{"compound": "Zn₃GaO₄", "space_group": "#121", "system": "cobalt at the gallium position (Co_Ga), 1 out of 4", "method": "r2SCAN+rVV10", "ΔE_sub [eV]": 0.38}
{"compound": "SnGe₅SeTe₅", "space_group": "#1", "system": "bismuth at the germanium position (Bi_Ge) (site 4 of 5), 1 out of 10", "method": "DFT-r2SCAN", "remark": "doubtful: it includes the strain energy of another functional's geometry", "ΔE_sub [eV]": 0.43}
{"compound": "HfZr₂Se₃Te₃", "system": "bromine at the tellurium position (Br_Te) (site 3 of 3) in a sheet, 1 out of 9", "method": "DFT-PBEsol", "ΔE_sub [eV]": -1.06}
{"compound": "Ti₃Ta₂Al₂C₃", "space_group": "#160", "system": "tin at the aluminum position (Sn_Al) (next to 6 Al, 3 Ta and 3 Ti), 1 out of 8", "method": "DFT-HSE06", "ΔE_sub [eV]": 0.28}
{"compound": "Na₂TlSbI₆", "space_group": "#146", "system": "lead at the sodium position (Pb_Na) (site 1 of 2), 1 out of 8", "method": "r2SCAN+rVV10", "remark": "doubtful: it includes the strain energy of another functional's geometry", "ΔE_sub [eV]": 2.64}
{"compound": "Ba₃W₂O₉", "space_group": "#166", "system": "calcium at the barium position (Ca_Ba) (site 1 of 2), 1 out of 12", "method": "r2SCAN+SOC", "ΔE_sub [eV]": 0.50}
{"compound": "Sc₂HfRh₉", "space_group": "#123", "system": "lutetium at the scandium position (Lu_Sc), 1 out of 8", "method": "DFT-HSE06", "ΔE_sub [eV]": 0.40}
{"compound": "Ti₂Ni", "space_group": "#227", "system": "indium at the titanium position (In_Ti) (6-fold site), 1 out of 16", "method": "SevenNet-l3i5 (machine-learned potential)", "ΔE_sub [eV]": 0.53}
{"compound": "BaAs2", "space_group": "Pc", "system": "P substituting for As (site 4 of 6), 1 in 24", "method": "BEEF-vdW", "remark": "doubtful: it includes the strain energy of another functional's geometry", "ΔE_sub [eV]": 0.02}
{"compound": "TiCoSn", "space_group": "#62", "system": "zinc at the tin position (Zn_Sn), 1 out of 8", "method": "DFT-r2SCAN", "ΔE_sub [eV]": 0.89}
{"compound": "CaMn2I6", "space_group": "P-31m", "system": "Se substituting for I, 1 in 18", "method": "rVV10", "ΔE_sub [eV]": 1.25}
{"compound": "TaNbW2C3", "space_group": "R3m", "system": "N substituting for C (site 3 of 3), 1 in 12", "method": "DFT-HSE06", "ΔE_sub [eV]": -0.56}
{"compound": "ZB InAs", "system": "calcium at the indium position (Ca_In), 1 out of 16", "method": "PET-OMat-S (machine-learned potential)", "ΔE_sub [eV]": -0.47}
{"compound": "TaPd", "space_group": "#129", "system": "beryllium at the palladium position (Be_Pd), 1 out of 16", "method": "r2SCAN+SOC", "remark": "doubtful: it includes the strain energy of another functional's geometry", "ΔE_sub [eV]": 1.13}
{"compound": "Ga2AlP3", "space_group": "Pm", "system": "Sn substituting for Al (site 1 of 2), 1 in 4", "method": "r2SCAN+D3(BJ)-ATM", "ΔE_sub [eV]": 2.46}
{"compound": "chalcopyrite ZnSiAs₂", "system": "indium at the silicon position (In_Si), 1 out of 8", "method": "DFT-HSE06", "remark": "doubtful: it includes the strain energy of another functional's geometry", "ΔE_sub [eV]": 0.84}
{"compound": "TiRuNiAl", "space_group": "#216", "system": "manganese at the nickel position (Mn_Ni), 1 out of 8", "method": "DFT-PBEsol", "ΔE_sub [eV]": -0.12}
{"compound": "Ni₈AgCu₃Sn₄", "space_group": "#123", "system": "arsenic at the tin position (As_Sn) (next to 4 Ag, 2 Cu and 8 Ni), 1 out of 8", "method": "DFT (LDA)", "remark": "doubtful: it includes the strain energy of another functional's geometry", "ΔE_sub [eV]": -0.04}
{"compound": "BaPdTe", "space_group": "#194", "system": "strontium at the barium position (Sr_Ba), 1 out of 8", "method": "DFT-r2SCAN", "ΔE_sub [eV]": 0.27}
{"compound": "HgZn₂O₃", "space_group": "#43", "system": "cadmium at the zinc position (Cd_Zn) (site 1 of 3), 1 out of 8", "method": "DFT-r2SCAN", "ΔE_sub [eV]": 0.78}
{"compound": "Cd₂Zn₆S₅Te₃", "space_group": "#156", "system": "indium at the zinc position (In_Zn) (site 5 of 6), 1 out of 18", "method": "r2SCAN+D3(BJ)-ATM", "remark": "doubtful: it includes the strain energy of another functional's geometry", "ΔE_sub [eV]": 1.72}
{"compound": "α-SnO", "space_group": "P4/nmm", "system": "P substituting for Sn, 1 in 16", "method": "mBEEF", "remark": "doubtful: it includes the strain energy of another functional's geometry", "ΔE_sub [eV]": 1.10}
{"compound": "Cu₂Al₃", "space_group": "#164", "system": "scandium at the copper position (Sc_Cu), 1 out of 18", "method": "DFT-HSE06", "ΔE_sub [eV]": 1.84}
{"compound": "In₆Ga₂As₅Sb₃", "space_group": "#6", "system": "germanium at the antimony position (Ge_Sb) (next to 1 Ga and 3 In), 1 out of 6", "method": "PET-OMAD-S (machine-learned potential)", "ΔE_sub [eV]": 0.57}